Computed values

compound & case & method & remark & smallest-magnitude principal value of the ¹¹B hyperfine tensor [MHz] & ¹¹B principal hyperfine component A$_2$ (intermediate in magnitude) [MHz] & largest-magnitude principal value of the ¹¹B hyperfine tensor [MHz] & core-polarization contribution to the ¹¹B isotropic hyperfine coupling constant [MHz] \\
\hline
c-BN & C-vacancy pair (CN–VB), charge -1, spin 1/2, about Cs symmetry, nucleus: B with 4 N at 1.52 to 1.59 Å, 1.52 Å from the atom with the most spin, mean of 2 alike, the lower in isotropic coupling's size of 2 such & HSE06 hybrid DFT & in a test radical the isotropic part was over 25% off the all-electron value & -6.01 & -13.5 & -13.8 & 0.91 \\